With DFT-r2SCAN, we obtain for FeVO3 (R3c) (ε_biax = -1.5% in the (0001) plane) an electronic density of states near the Fermi level (within about 0.2 eV) of 0.852 states/eV per atom, a spin polarization ratio near the Fermi energy of 16.95 %, a largest local magnetic moment (spin contribution) of 3.857 μB and an average in-plane stress (tensile positive) of -5.485 GPa.
Calculations on NaMoSe3 (Pm-3m) with r2SCAN+rVV10 yield an electronic density of states near the Fermi level (within about 0.2 eV) of 0.655 states/eV per atom.
With DFT-PBE, we obtain for ordered W0.5Mo0.5N (Pmm2) (ε_biax = -2% in the (100) plane) an electronic density of states near the Fermi level (within about 0.2 eV) of 0.522 states/eV per atom, a strain energy E_s of 19.46 meV/atom and an average in-plane stress (tensile positive) of -15.62 GPa.
Calculations on TiSeTe (P63mc) (on the lattice of MoSeTe) with DFT-r2SCAN yield an electronic density of states near the Fermi level (within about 0.2 eV) of 0.667 states/eV per atom.